[r2SCAN+rVV10 on rescaled rev-vdW-DF2 geometries] stepped Ru(10-15) slab with one In-for-Ru substitution in its topmost atomic plane (remark: the same calculation in rev-vdW-DF2 missed its lab check on pure metals): substitution energy (In taken from gaseous InH3 minus 3/2 H2, Ru returned to solid Ru) = -4.05 eV, segregation energy (from the like site 3.9 Å deep, negative if this site is favored) = -2.79 eV
[RPBE on rescaled rev-vdW-DF2 geometries] O in place of one Rh atom 2.2 Å below the stepped Rh(211) surface, O relaxes off the site (remark: the same calculation in rev-vdW-DF2 missed its lab check on pure metals; metastable, as the impurity lies over 1 eV lower away from the site): substitution energy (O taken from gaseous H2O minus H2, Rh returned to solid Rh) = 3.63 eV, segregation energy (from the like site 4.5 Å deep, negative if this site is favored) = -0.24 eV
[RPBE on rescaled rev-vdW-DF2 geometries] Si in place of one Ti atom 2.8 Å below the Si/Ti-terminated C54-TiSi2(131) surface, axes a < b < c, Si relaxes off the site (remark: the same calculation in rev-vdW-DF2 missed its lab check on pure metals; metastable, as a structure with a displaced host atom lies lower): substitution energy (Si taken from solid Si, Ti returned to solid Ti) = 3.54 eV, segregation energy (from the like site 4.6 Å deep, negative if this site is favored) = -0.17 eV
[rev-vdW-DF2] C in place of one Al atom 2.7 Å below the Al-terminated γ-TiAl(110) surface, indices of the four-atom cell, C relaxes off the site (remark: this method missed its lab check on pure metals; metastable, as a structure with a displaced host atom lies over 1 eV lower): substitution energy (C taken from gaseous CH4 minus 2 H2, Al returned to solid Al) = 2.88 eV, segregation energy (from the like site 5.5 Å deep, negative if this site is favored) = -0.17 eV
[BEEF-vdW on rescaled rev-vdW-DF2 geometries] RhAl(110) slab with one Ag atom substituted at the Rh site 4.3 Å below its Al/Rh-terminated surface (remark: the same calculation in rev-vdW-DF2 missed its lab check on pure metals): substitution energy (Ag taken from solid Ag, Rh returned to solid Rh) = 2.65 eV
[RPBE on rescaled rev-vdW-DF2 geometries] Sb_Ni defect 0.5 Å beneath the Ni/Si-terminated (111) surface of NiSi, axes b < a < c (remark: the same calculation in rev-vdW-DF2 missed its lab check on pure metals; a host atom moved far off its site; metastable, as the impurity lies lower away from the site): substitution energy (Sb taken from gaseous SbH3 minus 3/2 H2, Ni returned to ferromagnetic solid Ni) = -0.13 eV
[rev-vdW-DF2] substitutional Zn at the Ti site 1.3 Å below the Al-terminated Al₃Ti(110) surface, Zn relaxes off the site (remark: this method missed its lab check on pure metals): substitution energy (Zn taken from solid Zn, Ti returned to solid Ti) = 1.58 eV, segregation energy (from the like site 4.0 Å deep, negative if this site is favored) = -0.13 eV
[RPBE on rescaled rev-vdW-DF2 geometries] Al/Ir-terminated IrAl(110) with one outermost Al atom replaced by Hf (remark: the same calculation in rev-vdW-DF2 missed its lab check on pure metals): substitution energy (Hf taken from solid Hf, Al returned to solid Al) = -0.41 eV, segregation energy (from the like site 4.4 Å deep, negative if this site is favored) = -0.70 eV
[r2SCAN+rVV10 on rescaled rev-vdW-DF2 geometries] In in place of one Ru atom 1.3 Å below the Al-terminated RuAl(100) surface (remark: the same calculation in rev-vdW-DF2 missed its lab check on pure metals): substitution energy (In taken from gaseous InH3 minus 3/2 H2, Ru returned to solid Ru) = 0.24 eV, segregation energy (from the like site 4.3 Å deep, negative if this site is favored) = 1.37 eV
[BEEF-vdW on rescaled rev-vdW-DF2 geometries] Zr in place of one Al atom 2.3 Å below the Al-terminated θ-CuAl2(001) surface (remark: the same calculation in rev-vdW-DF2 missed its lab check on pure metals): substitution energy (Zr taken from solid Zr, Al returned to solid Al) = -0.30 eV, segregation energy (from the like site 4.7 Å deep, negative if this site is favored) = 0.28 eV
[r2SCAN+rVV10 on rescaled rev-vdW-DF2 geometries] B in place of one Si atom 2.7 Å below the Si-terminated hexagonal MoSi2(10-11) surface (remark: the same calculation in rev-vdW-DF2 missed its lab check on pure metals): substitution energy (B taken from gaseous BH3 minus 3/2 H2, Si returned to solid Si) = 0.50 eV, segregation energy (from the like site 4.5 Å deep, negative if this site is favored) = 0.00 eV
[rev-vdW-DF2] substitutional Ni at the Si site 0.4 Å below the Sc-terminated ScSi(010) surface, axes c < a < b (remark: this method missed its lab check on pure metals): substitution energy (Ni taken from ferromagnetic solid Ni, Si returned to solid Si) = 0.67 eV
[BEEF-vdW on rescaled rev-vdW-DF2 geometries] substitutional Ni at the Ru site 0.2 Å below the Ru/Si-terminated (110) surface of CsCl-type RuSi (remark: the same calculation in rev-vdW-DF2 missed its lab check on pure metals): substitution energy (Ni taken from ferromagnetic solid Ni, Ru returned to solid Ru) = 0.37 eV, segregation energy (from the like site 4.2 Å deep, negative if this site is favored) = -0.71 eV
[RPBE on rescaled rev-vdW-DF2 geometries] F substituted for one Ta atom 3.3 Å beneath the N-terminated (10-11) surface of ε-TaN, F relaxes off the site (remark: the same calculation in rev-vdW-DF2 missed its lab check on pure metals): substitution energy (F taken from gaseous HF minus ½ H2, Ta returned to solid Ta) = 4.37 eV
[r2SCAN+rVV10 on rescaled rev-vdW-DF2 geometries] Mg in place of one Mo atom in the top plane of the stepped Mo(321) surface (remark: the same calculation in rev-vdW-DF2 missed its lab check on pure metals): substitution energy (Mg taken from solid Mg, Mo returned to solid Mo) = -0.82 eV, segregation energy (from the like site 4.0 Å deep, negative if this site is favored) = -1.68 eV
[BEEF-vdW on rescaled rev-vdW-DF2 geometries] substitutional Ta at the Ir site 0.8 Å below the Si-terminated IrSi(011) surface, axes b < a < c (remark: the same calculation in rev-vdW-DF2 missed its lab check on pure metals): substitution energy (Ta taken from solid Ta, Ir returned to solid Ir) = 1.16 eV, segregation energy (from the like site 3.5 Å deep, negative if this site is favored) = 0.33 eV
[RPBE on rescaled rev-vdW-DF2 geometries] substitutional Mg at a site 2.2 Å below the Ir(111) surface (remark: the same calculation in rev-vdW-DF2 missed its lab check on pure metals): substitution energy (Mg taken from solid Mg, Ir returned to solid Ir) = -1.00 eV, segregation energy (from the like site 4.4 Å deep, negative if this site is favored) = -0.52 eV
[RPBE on rescaled rev-vdW-DF2 geometries] single Cl-for-W substitution in the uppermost atomic plane of W(110), Cl relaxes off the site (remark: the same calculation in rev-vdW-DF2 missed its lab check on pure metals): substitution energy (Cl taken from gaseous HCl minus ½ H2, W returned to solid W) = -0.12 eV, segregation energy (from the like site 4.4 Å deep, negative if this site is favored) = -5.61 eV
[r2SCAN+rVV10 on rescaled rev-vdW-DF2 geometries] single B_Si defect 4.1 Å beneath the Si-terminated NbSi₂(10-12) surface (remark: the same calculation in rev-vdW-DF2 missed its lab check on pure metals): substitution energy (B taken from gaseous BH3 minus 3/2 H2, Si returned to solid Si) = 0.73 eV
[r2SCAN+rVV10 on rescaled rev-vdW-DF2 geometries] substitutional Ta on the Ni site 0.7 Å below the Ni-terminated δ-Ni₂Si(100) surface, axes b < a < c (remark: the same calculation in rev-vdW-DF2 missed its lab check on pure metals; the clean slab may be magnetic; a host atom moved far off its site): substitution energy (Ta taken from solid Ta, Ni returned to ferromagnetic solid Ni) = 1.46 eV
[RPBE on rescaled rev-vdW-DF2 geometries] Sn_Ni defect at a site 2.0 Å under the (111) surface of ferromagnetically ordered Ni (remark: the same calculation in rev-vdW-DF2 missed its lab check on pure metals): substitution energy (Sn taken from solid α-Sn, Ni returned to ferromagnetic solid Ni) = 0.04 eV, segregation energy (from the like site 4.0 Å deep, negative if this site is favored) = -0.01 eV
[r2SCAN+rVV10 on rescaled rev-vdW-DF2 geometries] Ti in place of one Si atom 4.2 Å below the Si-terminated TaSi2(10-12) surface (remark: the same calculation in rev-vdW-DF2 missed its lab check on pure metals): substitution energy (Ti taken from solid Ti, Si returned to solid Si) = 0.94 eV
[BEEF-vdW on rescaled rev-vdW-DF2 geometries] Ti_Co defect 0.1 Å beneath the Co/Si-terminated (100) surface of CoSi (remark: the same calculation in rev-vdW-DF2 missed its lab check on pure metals; the clean slab may be magnetic): substitution energy (Ti taken from solid Ti, Co returned to ferromagnetic solid Co) = 0.35 eV
[r2SCAN+rVV10 on rescaled rev-vdW-DF2 geometries] substitutional Sb at a site 4.1 Å below the Cu(111) surface (remark: the same calculation in rev-vdW-DF2 missed its lab check on pure metals): substitution energy (Sb taken from gaseous SbH3 minus 3/2 H2, Cu returned to solid Cu) = -0.59 eV
[rev-vdW-DF2] one Hf-for-Si substitution 2.5 Å deep in tetragonal WSi₂(112) with Si termination (remark: this method missed its lab check on pure metals): substitution energy (Hf taken from solid Hf, Si returned to solid Si) = 0.94 eV, segregation energy (from the like site 4.4 Å deep, negative if this site is favored) = -0.23 eV
[BEEF-vdW on rescaled rev-vdW-DF2 geometries] single I_Al defect 2.9 Å beneath the Al-terminated NiAl(100) surface (remark: the same calculation in rev-vdW-DF2 missed its lab check on pure metals; the clean slab may be magnetic): substitution energy (I taken from gaseous HI minus ½ H2, Al returned to solid Al) = 4.50 eV
[r2SCAN+rVV10 on rescaled rev-vdW-DF2 geometries] Ga in place of one Al atom in the top plane of the Al/Co-terminated CoAl(110) surface (remark: the same calculation in rev-vdW-DF2 missed its lab check on pure metals; the slab may have a lower magnetic state): substitution energy (Ga taken from gaseous GaH3 minus 3/2 H2, Al returned to solid Al) = -1.37 eV, segregation energy (from the like site 4.1 Å deep, negative if this site is favored) = -0.49 eV
[BEEF-vdW on rescaled rev-vdW-DF2 geometries] substitutional Ge at the Mo site 0.6 Å below the Si-terminated Mo₃Si(110) surface (remark: the same calculation in rev-vdW-DF2 missed its lab check on pure metals): substitution energy (Ge taken from solid Ge, Mo returned to solid Mo) = 1.04 eV, segregation energy (from the like site 4.1 Å deep, negative if this site is favored) = -0.69 eV
[RPBE on rescaled rev-vdW-DF2 geometries] Ti₅Si₃(0001) slab with one Ru atom substituted at the Ti site 5.1 Å below its Si/Ti-terminated surface (remark: the same calculation in rev-vdW-DF2 missed its lab check on pure metals): substitution energy (Ru taken from solid Ru, Ti returned to solid Ti) = 0.64 eV
[RPBE on rescaled rev-vdW-DF2 geometries] substitutional Ga at the Co site 0.7 Å below the Si-terminated CoSi₂(111) surface, Ga relaxes off the site (remark: the same calculation in rev-vdW-DF2 missed its lab check on pure metals; the thin clean slab is slightly more stable with its upper planes slid): substitution energy (Ga taken from gaseous GaH3 minus 3/2 H2, Co returned to ferromagnetic solid Co) = -0.16 eV, segregation energy (from the like site 3.8 Å deep, negative if this site is favored) = -1.28 eV
[r2SCAN+rVV10 on rescaled rev-vdW-DF2 geometries] Ir_Al defect 2.5 Å beneath the Al/Sc-terminated (111) surface of Al₃Sc (remark: the same calculation in rev-vdW-DF2 missed its lab check on pure metals): substitution energy (Ir taken from solid Ir, Al returned to solid Al) = -0.94 eV, segregation energy (from the like site 4.9 Å deep, negative if this site is favored) = 0.11 eV
[RPBE on rescaled rev-vdW-DF2 geometries] In_Si in PtSi(011) (Si-terminated, top-plane site), axes b < a < c (remark: the same calculation in rev-vdW-DF2 missed its lab check on pure metals): substitution energy (In taken from gaseous InH3 minus 3/2 H2, Si returned to solid Si) = -2.03 eV, segregation energy (from the like site 5.1 Å deep, negative if this site is favored) = -1.04 eV